According to PBEsol, CoPtCu in C2/m has a lattice parameter a of 11.32 Å, a b-axis length of 2.635 Å, a length of lattice vector c of 5.142 Å, a D_calc of 14.07 g/cc, a ⟨d_NN⟩ of 2.547 Å and an angle between the a and c axes of the conventional cell of 102.2 degrees.
At the PBEsol level, FeRuP2 in Imm2 shows a lattice parameter a of 3.111 Å, a b-axis length of 4.881 Å, a length of lattice vector c of 6.534 Å, a D_calc of 7.327 g/cc, a ⟨d_NN⟩ of 2.298 Å and a mean bond length at the P site for 8-fold coordination of 2.372 Å.